Computed values

At the rev-vdW-DF2 level, solid Ti2(dmae)4(C2H4O2)2 (C2H4O2 has SMILES [O-]CC[O-]) (P1̄ molecular crystal with 1 formula unit in the primitive unit cell) shows a mean Ti-O bond length of 1.939 Å, a mean Ti-N bond length of 2.438 Å, a mean bridged Ti-Ti distance of 3.318 Å, a shortest intermolecular O-H contact of 2.48 Å, a shortest intermolecular C-H contact of 2.81 Å and a shortest intermolecular H-H contact of 2.26 Å.